Compound & System & Theory & Remark & Copper 2p3/2 electron binding energy below the Fermi level after calibration against a single experimental peak [eV] & Cu 2p3/2 core-level shift with respect to the substrate line [eV] & ΔBE_initial(Cu 2p3/2) vs. substrate peak [eV] & Cu 2p3/2 core-level shift from the substrate line (final-state part only) [eV] \\
\hline
Cu(111) (clean surface) & surface Cu atom (bonded to 9 Cu, and to Cl of the adsorbate; 0.1 Å above the adsorbate-free surface's top heavy atom; one of 2 alike) beside intact adsorbed MoO2Cl2, coverage 1.14 per nm² & r²SCAN ΔSCF on r²SCAN+rVV10 geometries & its lab check passed, but had no case like this; partly dissociated, with a bond stretched by over 18%; at best metastable, as a reacted form is lower & 932.55 & -0.25 & -0.38 & 0.13 \\